lead zirconate (space group Imma) by r2SCAN meta-GGA → C11 263 GPa, C12 84.1 GPa, C13 123 GPa, C22 288 GPa, C23 112 GPa, C33 276 GPa
Ca2CuTaO6 (space group P21/m) by r2SCAN meta-GGA → C44 81.2 GPa, C55 61.5 GPa, C66 76.4 GPa, C15 61.3 GPa, C25 -14.9 GPa, C35 48.3 GPa
Co2As2O7 (space group Cm) by r2SCAN+U → C46 -13.0 GPa
Ag2O(SO4) (space group C2/m) by r2SCAN meta-GGA → C11 81.6 GPa, C12 46.9 GPa, C13 71.9 GPa, C22 109 GPa, C23 53.7 GPa, C33 82.6 GPa
Sr3Pd4In4 (space group I-43m) by r2SCAN meta-GGA → C11 95.9 GPa, C12 52.0 GPa, C44 21.9 GPa
La2ScPt3Si4 (space group P-4m2) by r2SCAN meta-GGA → C11 203 GPa, C12 91.2 GPa, C13 95.9 GPa, C33 195 GPa, C44 65.8 GPa, C66 48.0 GPa
Ta2Ni2Zn (space group P4/mbm) by r2SCAN meta-GGA → C11 293 GPa, C12 138 GPa, C13 187 GPa, C33 276 GPa, C44 105 GPa, C66 112 GPa
C12H8CdCl2N2 (space group C2/c) by r2SCAN+rVV10 (remark: elastically unstable) → C11 16.3 GPa, C12 8.3 GPa, C13 13.6 GPa, C22 46.4 GPa, C23 13.2 GPa, C33 26.3 GPa
Ag6Ge2O7 (space group P21) by r2SCAN meta-GGA → C44 30.8 GPa, C55 11.9 GPa, C66 13.8 GPa, C15 5.4 GPa, C25 2.0 GPa, C35 4.9 GPa
SrNb3Se6 (space group P63/mcm) by r2SCAN+rVV10 → C11 133 GPa, C12 37.9 GPa, C13 26.5 GPa, C33 86.6 GPa, C44 24.1 GPa
cesium chromium trichloride (space group C2/c) by r2SCAN+U+rVV10 → C11 35.8 GPa, C12 13.5 GPa, C13 8.1 GPa, C22 37.5 GPa, C23 7.9 GPa, C33 43.4 GPa
Ti3Ni2Pd2As4 (space group Pm) by r2SCAN meta-GGA → C46 -0.7 GPa